First-principles data

Within DFT-r2SCAN, ScBe3P3 (space group P63/mmc) is found to have a density of 2.62 g/cm3, an E_coh of 4.35 eV/atom and a density of states at the Fermi level of 0.032 per eV per atom.
BeInAl2SiN5 (space group P21, No. 4) was studied in G0W0 with the Wannier-Mott model (from r²SCAN) (remark: with the binding by the Wannier-Mott model), where its computed G0W0+BSE optical gap equals 4.93 eV and its G0W0-BSE energy of the first direct exciton equals 4.99 eV.
Sc2SiSe5 (space group P-1, No. 2) was studied in r²SCAN+rVV10, where its E_f equals -1.34 eV/atom.
NbIn5Al (space group Pmm2) was studied in DFT-r2SCAN, where its E_f equals -0.07 eV/atom.
Zr2Ge3 (space group Imma) was studied in DFT-r2SCAN, where its magnetic moment per atom equals 0.00 μB/atom.
SiP2O7 (space group C2/c, No. 15) was studied in DFT-r2SCAN, where its dominant Raman peak position (shifts > 50 cm⁻¹) equals 545 cm⁻¹, its Raman scattering efficiency of the strongest peak above 50 cm⁻¹ equals 36.5 10⁻⁹ per cm and steradian, its total Raman dS/dΩ (non-LO modes with ω > 50 cm⁻¹) equals 131.4 10⁻⁹ per cm and steradian, its fraction of the total integrated Raman intensity in the strongest peak equals 28 % and its maximum zone-center phonon frequency without the nonanalytic correction equals 1295 cm⁻¹. In the lab, SiP2O7 (cubic, Pa-3) shows a highest zone-centre phonon of 1234 cm⁻¹ (polycrystal, Ag mode, Raman spectroscopy).
Cu2Mo2Te5 (space group P-3m1) was studied in r²SCAN+rVV10 (remark: the magnetic order is undecided), where its magnetic energy difference ΔE = E_other − EFM (lowest-energy other order) equals 0.0 meV per magnetic atom.
Cr2Zn (space group P-3m1) was studied in DFT-r2SCAN, where its magnetic moment per atom equals 0.00 μB/atom.
α-CF4 (space group C2/c) was studied in a fit to the RPA's screening (on r²SCAN's bands), where its range-separation parameter μ equals 1.51 Å⁻¹.
Within DFT-PBEsol, YTh3Cr8Al6C6 (space group Cm, No. 8) is found to have an incompressibility of 138 GPa.
Within DFT-r2SCAN, KSr3RuO6 (space group R-3c) is found to have a density of 5.08 g/cm3, a decomposition energy (negative if stable) of -21 meV/atom and an E_coh of 5.04 eV/atom.
CoGeNS2 (space group Pc) was studied in r²SCAN+rVV10, where its density equals 4.16 g/cm3, its decomposition energy (negative if stable) equals 125 meV/atom, its E_coh equals 4.29 eV/atom and its density of states at the Fermi level equals 0.11 per eV per atom.
hafnium silicide (Hf7Si) (space group Fmmm, No. 69) was studied in DFT-r2SCAN, where its average volume per atom equals 21.0 Å^3/atom.
Within r²SCAN+rVV10, cadmium bromide (Cd33Br64) (space group R-3, No. 148) is found to have a magnetic moment per atom of 0.00 μB/atom.
magnesium molybdenum fluoride (MgMoF8) (space group P4/mcc, No. 124) was studied in r²SCAN+rVV10, where its average volume per atom equals 11.3 Å^3/atom.
Zn3O2(CO3) (space group P21, No. 4) was studied in r²SCAN+rVV10, where its average volume per atom equals 10.2 Å^3/atom.